| crystal | symmetry | case | theory | remark | CBM effective mass [mₑ] | lab value |
|---|---|---|---|---|---|---|
| Sr2GeO2Te2 | C2/m | - | DFT (PBEsol) | doubtful | 1.45 | - |
| C₆H₁₃ClN₂ | Cmc2₁ | - | r2SCAN+D4 | - | 1.38 | - |
| NbVO5 | P4/nmm | +2% uniaxial strain along [001], other dimensions held | r2SCAN meta-GGA | doubtful | 0.98 | - |
| ordered CaCd₀.₅Zn₀.₅Se₂ | I4̄2m | - | r2SCAN meta-GGA | - | 0.21 | - |
| ordered Pb₂CdO₂Br₀.₅Cl₁.₅ | P1 | (010) in-plane biaxial strain of -0.75% | DFT-LDA | - | 0.44 | - |
| Cd4SSe3 | Pmm2 | - | TASK | - | 0.16 | - |
| willemite-II Si3N4 | I-43d | - | DFT (PBEsol) | - | 0.60 | Si3N4 (amorphous): electron mass 0.5 m_e (film, approximate value) |
| zinc tungsten sulfide ZnWS₄ | C2/c | - | AK13 | - | 0.44 | - |
| indium gallium aluminum phosphide In₃Ga₂AlP₆ | Pm | at a pressure of 3 GPa | GLLB-SC | - | 0.23 | - |
| magnesium copper titanium oxide MgCu₂TiO₄ | I4̄ | - | DFT (PBEsol) | doubtful: the gap is so narrow that the bands may be inverted | 0.50 | - |
| tetragonal CaTiO3 | I4/mcm | +2.4% uniaxial strain along [100] | r2SCAN meta-GGA | doubtful | 0.90 | - |
| GaSF | P3m1 | at a pressure of 2 GPa | vdW-DF2 | - | 0.28 | - |